{"compound": "orthorhombic VCaO3", "system": "Au_V center, 1-in-8 replacement", "method": "r2SCAN+SOC", "remark": "doubtful: it includes the strain energy of another functional's geometry", "ΔE_sub [eV]": 7.80}
{"compound": "lanthanum gallium telluride La2GaTe", "space_group": "R-3m, no. 166", "system": "(11-20) surface plane, film thickness 8.6 Å", "method": "DFT-HSE06", "calculated E_gap [eV]": 0.00}
{"compound": "LaHfAu2Ga2", "space_group": "P-6m2", "system": "(11-20) surface, 4.4 Å film", "method": "r2SCAN+SOC", "E_vac − EF [eV]": 4.17}
{"compound": "CeRuAsO", "space_group": "P4/nmm", "method": "HSEsol", "total magnetic moment per atom [Bohr magnetons per atom]": 0.25}
{"compound": "Sr2PtNiO6", "space_group": "R-3", "method": "DFT-PBEsol", "unit-cell edge length a [Å]": 5.552, "cell length c [Å]": 12.99}
{"compound": "In2Zn5Te4Se4", "space_group": "C2, no. 5", "method": "DFT-HSE06", "cell volume per atom [Å3/atom]": 28.3}
{"compound": "yttrium silver selenide Y2AgSe", "space_group": "Cmcm, no. 63", "system": "(001) surface plane, film thickness 6.2 Å", "method": "MS-PBEl", "calculated E_gap [eV]": 0.00}
{"compound": "strontium aluminum silicide Sr3Al2Si2", "space_group": "Immm, no. 71", "system": "Sn_Si center, dopant: Sn, 5.56%", "method": "OFR2", "DOS near EF (about ±0.4 eV) [states/eV per atom]": 0.322}